Simulation summary

Within TASK, W substituting for Si in SiC2N4 (Pn-3m) (1 in 8) is found to have a cell spin magnetic moment of 1.997 μ_B and a largest atomic spin magnetic moment of 1.266 μ_B.

RuCoNi (I4mm, tetragonal) was studied in HSE03, where its N(E) within ~0.2 eV of EF equals 0.453 states/eV per atom, its spin polarisation in the vicinity of the Fermi level equals -19.41 % and its largest atomic spin magnetic moment equals 2.141 μ_B.

A neutral Zr-on-Sb antisite (5-fold site) in ZrInSb2 (Amm2) (24-atom cell, from the pure elements) was studied in PBEsol, where its defect formation energy equals 1.92 eV.

TiNb2N3 (P-6m2) was studied in r2SCAN, where its N(E) within ~0.4 eV of EF equals 0.418 states/eV per atom.

Au_Zn in lithium niobate-type zinc metagermanate (1 in 8) was studied in mTASK, where its cell spin magnetic moment equals 1 μ_B and its largest atomic spin magnetic moment equals 0.547 μ_B.

Within r²SCAN+SOC, HT-TiPtGe (Pnma, orthorhombic) (remark: doubtful: it includes the strain energy of another functional's geometry) is found to have a heat of formation of -0.83 eV atom⁻¹.

Within BEEF-vdW, Au_Cu (site 2 of 3) in Ca2MgCu4Ga3 (C222, orthorhombic) (1 in 12) is found to have a N(E) within ~0.4 eV of EF of 0.485 states/eV per atom.

Within rev-vdW-DF2, CaPtP (110) (Pmc2_1, orthorhombic) (7.7 Å film) is found to have an electron affinity of 3.52 eV.

Within PBEsol, HfZrNb2Sn2 (I4mm, tetragonal) is found to have a N(E) within ~0.4 eV of EF of 0.574 states/eV per atom.

Sn substituting for Sb (site 1 of 2) in Ga4PAs2Sb (P3m1) (1 in 6) was studied in r2SCAN, where its energy of substitution equals 0.57 eV.

hexagonal Laves phase NbCr2 (10-10) (4.2 Å film) was studied in r2SCAN, where its average nearest-neighbour interatomic distance equals 2.339 Å, its slab thickness between the outermost nuclei equals 2.413 Å and its minimum atomic pair distance r_min equals 2.202 Å.

Within r²SCAN+SOC, Sr4Ca4La8In15Sn (R3m) is found to have a N(E) within ~0.4 eV of EF of 0.607 states/eV per atom.

Mg_Zn (next to 1 Pd and 2 Zn) in Ba3Pd2Zn4 (C2/m, monoclinic) (1 in 12) was studied in r²SCAN+rVV10, where its N(E) within ~0.4 eV of EF equals 0.618 states/eV per atom.

Neutral H_i in ordered Sn0.25Ge0.75 (I-42d, tetragonal) (32-atom cell, Ge-rich) was studied in PBEsol, where its defect formation energy equals 1.21 eV.

Within MACE-MPA-0 (machine-learned potential), Rh4Pt5Zn (P4/mmm) is found to have a heat of formation of -0.12 eV atom⁻¹.

Within r2SCAN, Pb7Se6Te (001) (C2/m, monoclinic) (9.6 Å film) is found to have an E_vac − E_VBM of 4.64 eV.

Within r2SCAN, I_Se in Cs2AgNbSe4 (C2/c, monoclinic) (1 in 16) is found to have a cell spin magnetic moment of 1 μ_B and a largest atomic spin magnetic moment of 0.616 μ_B.

Within SevenNet-l3i5 (machine-learned potential), iron(II) selenate (Pmn2_1, orthorhombic) (remark: not the ground state) is found to have a V/N of 12.8 Å^3/atom.

Within rVV10, SnPt2S2Se4 (Cm, monoclinic) (remark: doubtful: the average over energy may be far from the value at the Fermi level itself, and can even change the other way) is found to have a N(E) within ~0.4 eV of EF of 0.157 states/eV per atom.

Within PBEsol, neutral v_Rh (5-fold site) in LaRh2P2 (P4/nmm, tetragonal) (40-atom cell, from the pure elements) (remark: doubtful: it relaxed to a cell whose proportions differ from the given one's by over 8%) is found to have a defect formation energy of 2.32 eV.

Within MS-PBEl, a neutral Ni vacancy in LiNi2P2 (I4/mmm) (25-atom cell) is found to have a N(E) within ~0.4 eV of EF of 0.497 states/eV per atom.

Within PBEsol, Al_B (3-fold site) in Nb3B4 (C2/m, monoclinic) (1 in 20) is found to have an energy of substitution of 3.51 eV.

As measured, undoped Sc2O3 (bixbyite, Ia-3) has a band gap of 6.3 eV. Y_Sc (site 2 of 2) in cubic scandium oxide (Ia-3, cubic) (1 in 16) was studied in PBEsol, where its calculated maximum gap around the Fermi energy equals 3.907 eV and its calculated HOMO-LUMO gap equals 3.907 eV.

Within HSE06, La2CuAl6Si4 (R-3m, rhombohedral) is found to have a N(E) within ~0.4 eV of EF of 0.240 states/eV per atom.